Calculated properties

Compound & System & Method & Remark & Result \\
\hline
hydroxylated α-Al2O3(0001), with 15.3 bridging OH per nm² & Cl atom (in Cl2HHfO; bonded to Hf; accepting an H bond from O; Cl-Hf 2.43 Å) of the adsorbed product of the step O-HfCl3* + H2O → O-HfCl2(OH)* + HCl (earlier: HfCl4 binds at O-H and loses Cl as HCl), coverage 0.73 per nm² & HSE06 ΔSCF on r²SCAN+rVV10 geometries & its lab check passed, but had no case like this; the product may have lower forms & core-level Cl 2p3/2 binding energy (from the vacuum level of the adsorbate-free surface, calibrated to one measured line) 203.03 eV \\
bare CoSi2(111), ending in a Si-Co-Si trilayer & Cl atom (in ClHSi; bonded to Si) of reacted SiH2Cl2 (split into ClH2Si (on Co and Si) and Cl (on Co and Si)), coverage 0.91 per nm² & r²SCAN ΔSCF on r²SCAN+rVV10 geometries & its lab check passed, but had no case like this; other products may be lower & core-level Cl 2p3/2 binding energy (from the Fermi level, calibrated to one measured line) 199.13 eV \\
hydroxyl-terminated wurtzite ZnO(0001) with bridging OH at a surface density of 5.6 nm⁻² & Cl atom (bonded to 2 Zn of the surface; one of 2 alike) of reacted BCl3 (split into BCl (on O) and 2 × Cl (on Zn)), surface concentration Γ = 0.92 nm⁻² & PBEsol ΔSCF on r²SCAN+rVV10 geometries & its lab check passed, but had no case like this; the slab has an unscreened polarization field; the slab's own field lowers the top's lines by roughly 0.2 eV against the substrate's; other products may be lower & core-level Cl 2p3/2 binding energy (from the vacuum level of the adsorbate-free surface, calibrated to one measured line) 201.53 eV \\
clean RuAl(110) slab & Cl atom (bonded to Mo, and to 2 Ru of the surface; one of 2 alike) of intact adsorbed MoOCl4, surface concentration Γ = 1.00 nm⁻² & r²SCAN ΔSCF on r²SCAN+rVV10 geometries & its lab check passed, but had no case like this; at best metastable, as a reacted form is lower & core-level Cl 2p3/2 binding energy (from the Fermi level, calibrated to one measured line) 198.82 eV \\
clean β-Si$_{3}$N$_{4}$(0001) surface & Cl atom (bonded to Si, and to Si of the surface) of intact adsorbed SiMe3Cl, surface concentration Γ = 0.67 nm⁻² & PBEsol ΔSCF on r²SCAN+rVV10 geometries & its lab check passed, but had no case like this; the surface is metastable, as it has a lower form; at best metastable, as a reacted form is lower & core-level Cl 2p3/2 binding energy (from the vacuum level of the adsorbate-free surface, calibrated to one measured line) 206.34 eV \\
O(2×1)/Mo(110) with threefold-hollow adsorption at θ_O = 0.5 & Cl atom (in ClH2Si; bonded to Si) of reacted SiH2Cl2 (split into ClH2Si (on O) and Cl (on Mo)), surface concentration Γ = 0.89 nm⁻² & RPBE ΔSCF on r²SCAN+rVV10 geometries & its lab check passed, but had no case like this; other products may be lower & core-level Cl 2p3/2 binding energy (from the Fermi level, calibrated to one measured line) 200.07 eV \\
uncovered (111) face of iridium & Cl atom (bonded to Mo, and to Ir of the surface; Cl-Mo 2.41 Å, Cl-surface Ir 2.39 Å; one of 2 alike) of intact adsorbed MoCl5, surface concentration Γ = 0.98 nm⁻² & PBEsol ΔSCF on r²SCAN+rVV10 geometries & its lab check passed, but had no case like this; may be in another magnetic state & core-level Cl 2p3/2 binding energy (from the Fermi level, calibrated to one measured line) 198.44 eV \\
hydroxylated monoclinic HfO$_{2}$($\bar{1}$11) surface (2.3 terminal OH/nm², 2.3 bridging OH/nm²) & Cl atom (in Cl4Mo; bonded to Mo, and to Hf of the surface; Cl-Mo 2.50 Å, Cl-surface Hf 2.68 Å; one of 2 alike) of the adsorbed product of the step O-H* + MoCl5 → O-MoCl4* + HCl, surface concentration Γ = 0.76 nm⁻² & r²SCAN ΔSCF on r²SCAN+rVV10 geometries & its lab check passed, but had no case like this; the product may have lower forms & core-level Cl 2p3/2 binding energy (from the vacuum level of the adsorbate-free surface, calibrated to one measured line) 203.71 eV \\